Computed values

DD-r2SCAN run on monoclinic HfO2 in P21/c, vacancy of Hf next to a vacancy of O, on the O site with 3 Hf neighbours at a mean 2.08 Å, net spin 1 μB at charge -1 and 0 μB at charge -2 (remark: one charge is never the lowest (negative U)) finished: mass-weighted displacement ΔQ between charge states -1 and -2 = 3.49 amu^½ Å, ΔR_max between charge states -1 and -2 = 0.34 Å
RPBE-D3(0) on r2SCAN+rVV10 geometries run on one He atom on free-standing monolayer 1H-MoS2 with O in place of one S of the upper face, at the transition state for passing through finished: largest counter-aligned local moment, magnitude within its PAW sphere = 0.35 Bohr magnetons, largest magnitude among the atomic moments, PAW sphere = 0.38 Bohr magnetons